DFT results

Ta2Be (I4/mcm); TASK (remark: not checked against measurements); Fermi surface area (both spin channels included): 24.9 Å⁻²; ⟨v_F⟩: 4.76 ×10⁵ m/s; Fermi-level DOS per atom: 0.519 states/(eV atom)
the gas-phase reaction BiH2(OH) → BiH + H2O; ωB97M(2)//PBE0-D3(BJ) (remark: not checked against measurements; spin-orbit coupling is treated only roughly); reaction enthalpy change, ΔH_rxn (298 K): -5.8 kJ mol⁻¹
a 6-atom Ta cluster on monolayer MoS2, unreacted with the surface; rev-vdW-DF2 (remark: the same calculation in r2SCAN+rVV10 missed its lab check; rests on an intact structure that is metastable against reacting with the surface); energy of the heaped or upright form less the flat-lying form: -2.77 eV
oxygen vacancy in low-density amorphous InGaZnO4 (4.75 g/cm³), realization no. 6 of the 168-atom cell; DFT-HSE06 (remark: a learned potential made the glass; not checked against measurements); long-range diffusion barrier relative to the most stable site, q = +2: 1.80 eV
monoclinic ZrO2 (P21/c), N on O's site next to interstitial H, charge -1, spin 1/2, on the O site with 3 Zr at a mean 2.09 Å, about C1 symmetry, nucleus: Zr with 7 O at 2.03 to 2.28 Å, 3.35 Å from the atom with the most spin; DD-PBE0 on HSE06 geometries (remark: hardly checked against measurements for such a metal; this charge is never the stable one; much of the isotropic part may be the PAW potential's error; the isotropic part is numerically unsure by about 3 MHz; the orbital term is left out, and may be large; the isotropic part lacks core polarization); a_iso(⁹¹Zr): 10.6 MHz
diamond cubic Si (Fd-3m), Ge on Si's site next to interstitial N, charge +1, atom: N with 3 Si at 1.70 to 1.78 Å, part of the defect; r2SCAN ΔSCF (remark: such values missed their lab check; one k-point can split like atoms by about 0.3 eV); ΔE_B(N 1s) relative to N_Si (q = -1): 0.59 eV; initial-state N 1s binding-energy shift with respect to the N_Si defect with charge -1: 0.27 eV; final-state contribution to the N 1s core-level shift relative to N on the Si site in charge state -1: 0.32 eV
non-crystalline SiOCN with 11 atom % H (represented by Si40O40N18C10H14), reaction Si-N + H2 → Si-H + H-N of one molecule with one Si-N bond, for cleavage of one typical 1.73 Å bond between the Si under attack (bound to 2 O, 1 N, 1 C) and the departing N (bound to 3 Si, at 116° and 118° to that bond); r2SCAN+rVV10 (remark: not checked against measurements; the glass is a bond-switching model); energy of the unreacted molecule adjacent to the bond vs. the isolated molecule and guest-free glass: -0.13 eV
Cu2O (Pn-3m), interstitial In, in the lowest form on its migration path; DFT-HSE06 (remark: a rival form or path lies close; not checked against measurements); lowest of the three principal elastic dipole components, charge +1, Fermi level pinned to the VBM (positive = lattice dilation): 16.7 eV; middle eigenvalue of the elastic dipole tensor, charge state +1, E_F at the valence band maximum (positive for lattice expansion): 16.8 eV; largest principal value of the elastic dipole tensor in charge state +1 with the Fermi level at the VBM (positive for lattice expansion): 21.4 eV
O-deficient, Sr-doped monoclinic ZrO2 (P21/c), 6.25% of cation sites holding Sr and 3.12% of O sites empty for charge neutrality, zero external stress, random alloy modelled by one Zr30Sr2O62 SQS; DFT (LDA) (remark: not checked against measurements); total energy difference with respect to the polar Pca2_1 polymorph: -3.8 meV per formula unit
bare Co(0001), reaction [C2H3O2]* + Ru(tmm)(CO)3 → [C2H3O2]Ru(tmm)(CO)2* + CO (Ru(tmm)(CO)3 = tricarbonyl(trimethylenemethane)ruthenium) at a full inhibitor layer of acetic acid (bound by AcOH → C2H3O2* + ½ H2; 6.8 per nm²), less one molecule per cell,, 1.47 nm² cell, gas at 10 Pa; transition-state theory on rev-vdW-DF2//r2SCAN+rVV10 (remark: not checked against measurements; an upper limit; from a constrained structure, not a true saddle; the true top may be higher; with estimated vibrations); log k (base 10, k in s⁻¹) for the surface reaction from the adsorbed state at 250 °C: -4.7
MoSi2, step running along the [3-31] direction on the (110) facet, C11b structure, unreconstructed, one layer high, from the vicinal (3 2 -3) surface with terraces 5.6 Å wide; RPBE on rescaled PBEsol geometries (remark: such dipoles came out smaller than the few measured ones); electric dipole moment of one repeat length of step (positive for work function change ΔΦ < 0): -0.082 D
isolated neutral Rh–Cd atom pair, lowest state found, classical two-body scattering using the repulsive portion of V(R), COM collision energy; scalar-relativistic PBE0 (remark: not checked against measurements); diffusion cross-section Q⁽¹⁾ at E = 100 eV: 5.15 Å²; diffusion cross-section Q⁽¹⁾ at E = 300 eV: 3.29 Å²; diffusion cross-section Q⁽¹⁾ at E = 1000 eV: 1.86 Å²; diffusion cross-section Q⁽¹⁾ at E = 3000 eV: 1.03 Å²
single B_Si defect 1.9 Å beneath the Si-terminated TaSi2(10-12) surface, B displaced from the lattice site after relaxation; rev-vdW-DF2 (remark: this method missed its lab check on pure metals); ΔE_sub (B from BH3(g) − 3/2 H2(g), Si to Si(s)): 0.28 eV; energy of the impurity at this site relative to the same kind of site 4.2 Å deep (negative means more stable here): -0.12 eV
β-Si3N4, (H_{i}–Ge_{Si}) defect complex, charge +1, C1 symmetry, local vibrational mode: the highest of 4, mainly a stretch of N-H; DFT-r2SCAN; fraction of the mode's kinetic energy localized on the defect's H atom: 0.93; normalized kinetic energy distribution (KED) weight in the mode for a neighboring N atom 1.07 Å away from the defect's H: 0.07; vibration angle of the defect's H atom with respect to the c-axis: 1 degrees
Ruddlesden-Popper Sr4Ti3O10 with 2 La for Sr and 2 Al for Ti in 2 formula units, lowest arrangement found, stress-free, space group C2, the ideal Ruddlesden-Popper cell's axes a ≤ b; r2SCAN+rVV10 (remark: not checked against measurements; functionals disagree on whether it's polar; includes local shifts around the defects); average polar shift of Ti in the a direction: 0.000 Å; polar displacement parallel to b averaged over titanium sites: 0.000 Å; mean Ti polar displacement ⟨u_c⟩: 0.014 Å; P_ion (formal charges): 1.5 μC/cm²
LuNiSi2 (Cmcm), after r2SCAN structural relaxation, unit cell with a < c < b; HSE06 + Boltzmann transport with a constant relaxation time (remark: the same calculation in r2SCAN missed its lab check on Hall coefficients for a constant mean free path; a component's sign depends on the scattering that is assumed); initial slope dρ_H/dB of the ordinary Hall resistivity for B ∥ a at 295 K (negative if electron-like): 3.31 ×10⁻¹⁰ m³/C; ordinary R_H (B ∥ b, B → 0, 295 K): -0.296 ×10⁻¹⁰ m³/C; ordinary part of the weak-field Hall coefficient at 295 K for H//c (R_H < 0 if electron-like): 1.20 ×10⁻¹⁰ m³/C; direction-averaged ordinary low-field Hall coefficient R_H at 295 K (negative for electrons): 1.41 ×10⁻¹⁰ m³/C